NbIr6Al5 (Immm, no. 71)
functional: r2SCAN meta-GGA
reflectance (450 nm): 51 %
reflectance (550 nm): 49 %
reflectance (633 nm): 49 %
reflectance (650 nm): 50 %

AuGeSe (Pca21, no. 29)
functional: r2SCAN meta-GGA
reflectance (450 nm): 47 %
reflectance (550 nm): 54 %
reflectance (633 nm): 54 %
reflectance (650 nm): 54 %